First-principles data

r2SCAN+rVV10 run on MoO₂ (100) [P4₂/mnm] on Ba₂ZrO₄ (110) [I4/mmm] finished: d_min (film–substrate) = 1.87 Å, interface dipole potential = 2.65 eV
r2SCAN run on crystalline Zr3Nb on amorphous HfO2 with 7 O/nm² between them (remark: a learned potential made the glass) finished: work function Φ of the detached electrode = 3.893 eV, unrelaxed Wad = 3.597 J/m^2